First-principles data

At the optB86b-vdW level, Ag1 Au2 In1 (space group Amm2) (remark: doubtful: it includes the strain energy of another functional's geometry) shows a ΔE_f of -0.12 eV/atom.